Computed values

| Crystal | System | Theory | Remark | Result |
|---|---|---|---|---|
| SO2 adsorbed on the clean, buckled-dimer Si(100)-p(2×2) surface | coverage 0.85 per nm², intact | r2SCAN+rVV10 | this method missed its lab check | adsorption energy (negative if bound) -2.85 eV |
| hydrolytic Si–O scission aided by NH3(aq) in the Si(CH3)(OH)2-OSiH3 cluster representing a low-k SiCOH dielectric | 3 further explicit waters, etchant at 1 mol/L, associative path | r2SCAN-D4/SMD//B3LYP-D4 | this method missed its lab check | Gibbs energy barrier at 25 °C (largest rise from the reactants or any minimum reached first) 62.7 kJ/mol; log10 of the Eyring rate per bond in s⁻¹ (25 °C, 1 mol/L of etchant) 1.8 |
| amorphous indium gallium zinc oxide with an atomic ratio of In:Ga:Zn = 1:1:2 | H atom (of a hydroxyl; nearest O at 0.979 and 1.78 Å; its O has Zn at 1.96 Å (which has 4 O), In at 2.13 Å (5 O)) at interstitial H (charge +1; as a hydroxyl; nearest metals Zn at 2.3 Å, In at 2.5 Å, Zn at 2.6 Å, In at 2.7 Å and Zn at 3.2 Å) | LAK on r2SCAN geometries | such values missed their lab check, which had only other elements; a learned potential made the glass | quadrupole coupling C_Q of ²H 0.245 MHz; field-gradient asymmetry η 0.10 |
| gas-phase reaction SiF3(NC4H8) → SiF3 + NC4H8 | NC4H8: pyrrolidino | a collision-limit estimate on ωB97M(2)//PBE0-D3(BJ) | not checked against measurements | log10 of an upper bound on the high-pressure rate constant in s⁻¹ (200 °C) -29.4; log10 of an upper bound on the high-pressure rate constant in s⁻¹ (300 °C) -20.9; log10 of an upper bound on the high-pressure rate constant in s⁻¹ (400 °C) -14.9 |
| amorphous indium gallium oxide with an atomic In:Ga ratio of 1:5 | O atom (bonded to 1 In and 2 Ga at 1.81 to 2.32 Å), defect-free, quenched sample 2 | r²SCAN | such values missed their lab check; a learned potential made the glass; the sign means little, as η is near 1 | quadrupole coupling C_Q of ¹⁷O 4.29 MHz; field-gradient asymmetry η 0.98 |
| amorphous InGaZnO4 of low density (4.75 g/cm³) | Ga atom (neighbours O at 1.82, 1.84 and 1.89 Å; H at 1.64 Å; nearest metal In at 3.16 Å; 1.64 Å from the defect) at an O vacancy holding two H (charge 0; as two H on metals; the missing O was bonded to 2 In and 1 Ga; nearest metals Ga at 1.7 Å, In at 2.0 Å, In at 2.4 Å, Ga at 3.3 Å and Zn at 3.8 Å) | HSE06 ΔSCF on r2SCAN geometries | not checked against measurements; a learned potential made the glass | core-level Ga 2p binding-energy shift (relative to its element's mean in the defect-free film) 0.30 eV |
| wurtzite Al0.75Sc0.25N with Ga on 8.33% of the cation sites | (0001) film at +3% biaxial strain, one quasi-random Al32Sc12Ga4N48 cell, uniform polarization reversal through the layered hexagonal structure | GGA-PBEsol | not checked against measurements | switching barrier 94.1 meV per formula unit; energy of the reversed state relative to the start, with the dopants left in place 3.7 meV per formula unit |
| halite-type GaN with indium replacing 16.7% of the host cations | stress-free, one quasi-random Ga40In8N48 cell | r²SCAN | not checked against measurements | lattice constant a 4.320 Å |
| Al-doped Cu(100) (one substitutional Al in the topmost layer) | - | BEEF-vdW on rescaled rev-vdW-DF2 geometries | the same calculation in rev-vdW-DF2 missed its lab check on pure metals | substitution energy (Al taken from solid Al, Cu returned to solid Cu) -0.52 eV; segregation energy (from the like site 5.4 Å deep, negative if this site is favored) 0.17 eV |
| N_O in a-Ga2O3 | at an O site originally bonded to Ga at 1.83 Å, Ga at 1.90 Å, Ga at 1.93 Å | HSE06 (relaxed in HSE06) | a learned potential made the glass; not checked against measurements, and a related check on crystals missed; the RPA puts such levels lower in energy; one site in one model | transition level below conduction band (+1/-1) 1.58 eV |
| monoclinic (P21/c) ZrO2 with Si on 6.25% of the cation sites | clamped to the polar phase's (001) plane at +1% biaxial strain, in its own lowest orientation, one quasi-random Zr30Si2O64 cell | r2SCAN+rVV10 | - | density 5.673 g/cm³; effective polar phonon frequency 360 cm-1 |
| amorphous indium gallium zinc oxide with an atomic ratio of In:Ga:Zn = 2:1:3 | In atom (with a share of the trapped electrons; neighbours O at 2.09, 2.16, 2.29 and 2.58 Å; nearest metal In at 2.76 Å; 2.74 Å from the defect) at an O vacancy holding one H (charge -1; as H on metal; the missing O was bonded to 1 In and 2 Zn; nearest metals Zn at 1.9 Å, Zn at 2.2 Å, In at 2.4 Å, In at 2.8 Å and Zn at 3.1 Å) | HSE06 on r2SCAN geometries | such values missed their lab check, which had only other elements; a learned potential made the glass; it may ionize in a larger cell; metals trap two of the electrons, and in HSE06 such forms are almost never as stable as charge +1 | quadrupole coupling C_Q of ¹¹⁵In 345 MHz; field-gradient asymmetry η 0.80 |